Computed values

Al4AsP3 in Cm, no. 8 by DFT (PBE) (remark: doubtful) -> CBM effective mass 0.33 m₀